Simulation summary

formula; system; functional; remark; result
reaction Al(hfac)* → Al* + hfac* on Rh(211); hfac: hexafluoroacetylacetonate; harmonic transition-state theory on rev-vdW-DF2; "this method missed its lab check on barriers; a much lower path may exist"; "log10 of the forward rate constant in s⁻¹ (200 °C) -4.0; log10 of the forward rate constant in s⁻¹ (300 °C) -0.9; log10 of the forward rate constant in s⁻¹ (400 °C) 1.3; log10 of the backward rate constant in s⁻¹ (300 °C, per site at unit coverages) 8.5"
decomposition of surface-bound CCHCHC to surface-bound CCHCC and hydrogen adatom on Mo(110); -; harmonic transition-state theory on RPBE//rev-vdW-DF2; -; "log10 of the forward rate constant in s⁻¹ (200 °C) 2.9; log10 of the forward rate constant in s⁻¹ (300 °C) 4.7; log10 of the forward rate constant in s⁻¹ (400 °C) 5.9; log10 of the backward rate constant in s⁻¹ (300 °C, per site at unit coverages) 4.2"
the reaction Sc(N(CH3)2)* + H* → Sc* + HN(CH3)2* on Al/Sc-terminated Al3Sc(111); -; harmonic transition-state theory on r2SCAN+rVV10//rev-vdW-DF2; "the same calculation in rev-vdW-DF2 missed its lab check on barriers; the saddle is only one stage's, and another may be higher; DFT didn't follow the whole path"; "log10 of the forward rate constant in s⁻¹ (200 °C, per site at unit coverages) -0.1; log10 of the forward rate constant in s⁻¹ (300 °C, per site at unit coverages) 2.4; log10 of the forward rate constant in s⁻¹ (400 °C, per site at unit coverages) 4.2; log10 of the backward rate constant in s⁻¹ (300 °C, per site at unit coverages) 13.1"
reaction CCHCCH2O* + O* → CCHCCHO* + OH* on the Ru(10-11) surface; -; harmonic transition-state theory on r2SCAN+rVV10//rev-vdW-DF2; the same calculation in rev-vdW-DF2 missed its lab check on barriers; "log10 of the forward rate constant in s⁻¹ (200 °C, per site at unit coverages) -2.7; log10 of the forward rate constant in s⁻¹ (300 °C, per site at unit coverages) 0.1; log10 of the forward rate constant in s⁻¹ (400 °C, per site at unit coverages) 2.1; log10 of the backward rate constant in s⁻¹ (300 °C, per site at unit coverages) 0.3"
N2H4(ads) → 2 NH2(ads) on Ir(211); -; harmonic transition-state theory on optB88-vdW//rev-vdW-DF2; the same calculation in rev-vdW-DF2 missed its lab check on barriers; "log10 of the forward rate constant in s⁻¹ (200 °C) 12.6; log10 of the forward rate constant in s⁻¹ (300 °C) 12.8; log10 of the forward rate constant in s⁻¹ (400 °C) 12.9; log10 of the backward rate constant in s⁻¹ (300 °C, per site at unit coverages) -9.2; log10 of the reaction probability per collision from the gas (300 °C) 0.0"
cleavage of oxygen from surface-bound CF2C(O)CHC(CF3)O, with CF3CCHC(CF2)O and O both staying adsorbed, on θ-CuAl2(001) terminated by aluminum; -; harmonic transition-state theory on RPBE//rev-vdW-DF2; further bonds break past the saddle; "log10 of the forward rate constant in s⁻¹ (200 °C) 10.6; log10 of the forward rate constant in s⁻¹ (300 °C) 11.1; log10 of the forward rate constant in s⁻¹ (400 °C) 11.4; log10 of the backward rate constant in s⁻¹ (300 °C, per site at unit coverages) -2.1"
reaction Ru(EtCp)* → Ru(cyclo[C(CHCH3)CHCHCHCH])* + H* on Ru/Si-terminated CsCl-type RuSi(110); -; harmonic transition-state theory on rev-vdW-DF2; this method missed its lab check on barriers; "log10 of the forward rate constant in s⁻¹ (200 °C) 2.7; log10 of the forward rate constant in s⁻¹ (300 °C) 4.5; log10 of the forward rate constant in s⁻¹ (400 °C) 5.7; log10 of the backward rate constant in s⁻¹ (300 °C, per site at unit coverages) 8.5"
Al(C2H5)* + H* → Al* + C2H6* on the Al-terminated Al3Ti(110) surface; -; harmonic transition-state theory on r2SCAN+rVV10//rev-vdW-DF2; the same calculation in rev-vdW-DF2 missed its lab check on barriers; "log10 of the forward rate constant in s⁻¹ (200 °C, per site at unit coverages) -5.7; log10 of the forward rate constant in s⁻¹ (300 °C, per site at unit coverages) -2.4; log10 of the forward rate constant in s⁻¹ (400 °C, per site at unit coverages) -0.1; log10 of the backward rate constant in s⁻¹ (300 °C, per site at unit coverages) -2.7"